First-principles data

formula & symmetry & functional & bulk modulus B$_{0}$ [GPa] \\
\hline
NaBaLaI6 & P3 & DFT-PBEsol & 25 \\
Ta$_{5}$VCN$_{2}$ & P3m1 & DFT-PBEsol & 273 \\
Nb$_{2}$Co$_{3}$Cu & R$\bar{3}$m & DFT-PBEsol & 242 \\
Au$_{3}$TaSe$_{4}$ & P$\bar{4}$3m & DFT-r2SCAN & 33 \\